{"compound": "Cu3Co3FeMo", "space_group": "No. 115", "method": "DFT-PBEsol", "energy of formation [eV/atom]": 0.2}